formula	space group	system	functional	remark	result	experiment
YSbO3	R3m	-	PBEsol	-	computed smallest direct gap 3.637 eV	-
BSe	R-3m	at 0.5 GPa	rev-vdW-DF2	without LO-TO splitting	highest zone-center phonon frequency 1030 cm⁻¹	-
La2CuSi	Amm2, orthorhombic	-	r2SCAN	doubtful	resistivity at 300 K 178 μΩ cm	-
AlPd2	I4/mmm, tetragonal	-	PBEsol	-	density of states within about 0.2 eV of the Fermi level 0.368 states/eV per atom; mean Fermi velocity 7.046 10⁵ m/s	-
Pb2Sb2O4BrCl	Amm2, orthorhombic	-	PBEsol	doubtful	hole mass (harmonic mean over directions) 1.935 m_e	-
SnSiO4	Cmmm	-4.5% biaxial strain in the (001) plane	r2SCAN	-	longest distance from Sn to its first shell of neighbours 2.010 Å; strain normal to the (001) plane 3.520 %	-
Ba4Li3AgP4	Imm2, orthorhombic	-	HSE06	-	computed band gap 1.4 eV	-
Sc2Te3	C2/c, monoclinic	pressure: 2 GPa	r2SCAN	-	lattice constant a 7.118 Å; lattice constant b 12.27 Å; lattice constant c 7.042 Å; density 5.415 g/cm³; mean distance to the nearest neighbour 2.881 Å; shortest distance from Te to its first shell of neighbours 2.874 Å	Sc2Te3 (hexagonal) at ambient pressure: density = 5.29 g/cm³ (298 K)
Co2NiCu3Sn6	R-3, rhombohedral	-	PBEsol	-	computed band gap 0.0 eV	-
CaAg3Ga2	Cmmm, orthorhombic	-2% isotropic strain within the (001) plane	r2SCAN	-	volume 19 Å³ per atom	-
TaNiGa	F-43m, cubic	-	PET-OMat-S (machine-learned potential)	without LO-TO splitting	highest zone-center phonon frequency 265 cm⁻¹	-
Mn2CoGe	F-43m, cubic	[110], [001] shear strain component = +3%	r2SCAN	doubtful: the run may have ended in a false, metastable or unconverged electronic or spin state; without LO-TO splitting	highest zone-center phonon frequency 280 cm⁻¹	-